Calculated properties

| Formula | Case | Theory | Remark | Result |
|---|---|---|---|---|
| amorphous InZnO_x (In/Zn = 1/3) | Zn atom (bonded to 4 O at 1.91 to 2.04 Å), defect-free, melt-quenched sample 4 | HSE06 on r2SCAN geometries | such values missed their lab check; a learned potential made the glass | electric quadrupole interaction constant C_Q(⁶⁷Zn) -15.4 MHz |
| amorphous InGaZnO4 | Zn atom (bonded to 5 O; 2.72 Å from the defect) at interstitial H (charge -1; as H on metal; nearest metals Zn at 1.6 Å, Zn at 1.8 Å, Ga at 2.6 Å, Zn at 2.7 Å and In at 3.2 Å) | DFT-r2SCAN | such values missed their lab check; a learned potential made the glass; usually not the lowest form at this charge; the sign means little, as η is near 1 | electric quadrupole interaction constant C_Q(⁶⁷Zn) 18.3 MHz; EFG asymmetry parameter η 0.93 |
| amorphous In-Ga-Zn oxide (In:Ga:Zn = 5:1:3) | Zn atom (neighbours O at 1.90, 1.94, 1.99 and 2.02 Å; nearest metal Zn at 2.95 Å; 2.53 Å from the defect) at interstitial H (charge +1; as a hydroxyl; nearest metals Ga at 2.4 Å, Zn at 2.5 Å, Zn at 2.6 Å, Zn at 3.1 Å and Ga at 3.2 Å) | HSE06 on r2SCAN geometries | such values missed their lab check; a learned potential made the glass; includes a lasting rearrangement of the glass; the sign means little, as η is near 1 | electric quadrupole interaction constant C_Q(⁶⁷Zn) -19.4 MHz; EFG asymmetry parameter η 0.93 |
| a-InGaZnO (In:Ga:Zn = 1:3:2) | Zn atom (bonded to 6 O; to 4 O without the defect; 3.70 Å from the defect) at an O vacancy (charge +2; the missing O was bonded to 1 In, 1 Ga and 1 Zn; nearest metals Zn at 1.7 Å, Ga at 2.0 Å, In at 2.3 Å, Ga at 2.6 Å and Ga at 2.8 Å) | LAK on r2SCAN geometries | such values missed their lab check; a learned potential made the glass | electric quadrupole interaction constant C_Q(⁶⁷Zn) 23.4 MHz |
| amorphous InZnO_x (In/Zn = 1/1) | Zn atom (bonded to 4 O; 2.49 Å from the defect) at interstitial H (charge -1; as a hydroxyl; nearest metals Zn at 2.4 Å, Zn at 2.4 Å, Zn at 2.5 Å, In at 2.7 Å and In at 3.0 Å) | HSE06 on r2SCAN geometries | such values missed their lab check; a learned potential made the glass; it may ionize in a larger cell; metals trap two of the electrons, and in HSE06 such forms are almost never as stable as charge +1 | electric quadrupole interaction constant C_Q(⁶⁷Zn) 17.9 MHz |
| amorphous In-Ga-Zn oxide (In:Ga:Zn = 1:3:6) | Zn atom (bonded to 4 O; to 5 O without the defect; 3.96 Å from the defect) at an O vacancy holding two H (charge 0; as two H on metals; the missing O was bonded to 1 In, 1 Ga and 2 Zn; nearest metals Ga at 1.8 Å, Zn at 1.8 Å, Zn at 2.5 Å, In at 2.9 Å and Zn at 3.5 Å) | HSE06 on r2SCAN geometries | such values missed their lab check; a learned potential made the glass; includes a lasting rearrangement of the glass | electric quadrupole interaction constant C_Q(⁶⁷Zn) 20.1 MHz |
| a-InGaZnO (In:Ga:Zn = 3:1:1) | Zn atom (bonded to 4 O; 3.70 Å from the defect) at interstitial H (charge +1; as a hydroxyl; nearest metals Zn at 2.4 Å, Zn at 2.4 Å, In at 2.6 Å, Zn at 2.8 Å and Zn at 2.9 Å) | DFT-r2SCAN | such values missed their lab check; a learned potential made the glass | electric quadrupole interaction constant C_Q(⁶⁷Zn) -16.2 MHz; EFG asymmetry parameter η 0.14 |
| a-InGaZnO (In:Ga:Zn = 1:1:2) | Zn atom (bonded to 4 O; 2.96 Å from the defect) at interstitial H (charge -1; as a hydroxyl; nearest metals Ga at 2.4 Å, In at 2.7 Å, In at 2.8 Å, Zn at 3.0 Å and In at 3.0 Å) | DFT-r2SCAN | such values missed their lab check; a learned potential made the glass; it may ionize in a larger cell; metals trap two of the electrons, and in HSE06 such forms are almost never as stable as charge +1; includes a lasting rearrangement of the glass | electric quadrupole interaction constant C_Q(⁶⁷Zn) -28.5 MHz; EFG asymmetry parameter η 0.87 |
| a-InGaZnO (In:Ga:Zn = 5:1:6) | Zn atom (bonded to 4 O; 3.17 Å from the defect) at an O vacancy holding two H (charge +2; as one H on metal and a hydroxyl; the missing O was bonded to 2 In and 1 Ga; nearest metals Ga at 1.7 Å, In at 2.1 Å, Zn at 3.2 Å, In at 3.3 Å and Zn at 3.4 Å) | DFT-r2SCAN | such values missed their lab check; a learned potential made the glass | electric quadrupole interaction constant C_Q(⁶⁷Zn) 26.9 MHz; EFG asymmetry parameter η 0.64 |
| a-InGaZnO (In:Ga:Zn = 2:1:2) | Zn atom (bonded to 4 O; 3.82 Å from the defect) at an O vacancy (charge +2; the missing O was bonded to 1 In and 3 Zn; nearest metals Zn at 1.8 Å, Zn at 2.7 Å, In at 3.1 Å, Zn at 3.5 Å and Ga at 3.6 Å) | DFT-r2SCAN | such values missed their lab check; a learned potential made the glass; includes a lasting rearrangement of the glass | electric quadrupole interaction constant C_Q(⁶⁷Zn) 19.7 MHz; EFG asymmetry parameter η 0.49 |
| amorphous InZnO_x (In/Zn = 1/5) | Zn atom (bonded to 4 O at 1.92 to 2.01 Å), defect-free, melt-quenched sample 2 | LAK on r2SCAN geometries | such values missed their lab check; a learned potential made the glass | electric quadrupole interaction constant C_Q(⁶⁷Zn) -9.6 MHz |
| amorphous In-Ga-Zn oxide (In:Ga:Zn = 3:1:2) | Zn atom (bonded to 5 O at 2.01 to 2.31 Å), defect-free, quenched sample 2 | HSE06 on r2SCAN geometries | such values missed their lab check; a learned potential made the glass | electric quadrupole interaction constant C_Q(⁶⁷Zn) 22.3 MHz |
| amorphous InZnO_x (In/Zn = 1/2) | Zn atom (bonded to 5 O; 3.81 Å from the defect) at an O vacancy (charge +2; the missing O was bonded to 3 In and 2 Zn; nearest metals Zn at 2.2 Å, In at 2.4 Å, In at 2.4 Å, Zn at 2.4 Å and In at 2.6 Å) | LAK on r2SCAN geometries | such values missed their lab check; a learned potential made the glass; the sign means little, as η is near 1 | electric quadrupole interaction constant C_Q(⁶⁷Zn) -30.6 MHz |
| amorphous In-Ga-Zn oxide (In:Ga:Zn = 4:1:1) | Zn atom (bonded to 5 O at 1.92 to 2.16 Å), defect-free, quenched sample 2 | LAK on r2SCAN geometries | such values missed their lab check; a learned potential made the glass | electric quadrupole interaction constant C_Q(⁶⁷Zn) -19.4 MHz |
| amorphous GaZnO_x (Ga/Zn = 5/1) | Zn atom (bonded to 4 O at 1.90 to 2.10 Å), defect-free, melt-quenched sample 1 | r2SCAN with semicore states | such values missed their lab check; a learned potential made the glass | electric quadrupole interaction constant C_Q(⁶⁷Zn) 28.1 MHz |
| amorphous Ga-Zn oxide (Ga:Zn = 1:5) | Zn atom (bonded to 4 O; 4.00 Å from the defect) at an O vacancy holding one H (charge +1; as H on metal; the missing O was bonded to 1 Ga and 3 Zn; nearest metals Zn at 1.5 Å, Zn at 2.1 Å, Zn at 2.1 Å, Ga at 2.4 Å and Zn at 3.4 Å) | DFT-r2SCAN | such values missed their lab check; a learned potential made the glass | electric quadrupole interaction constant C_Q(⁶⁷Zn) 30.1 MHz; EFG asymmetry parameter η 0.54 |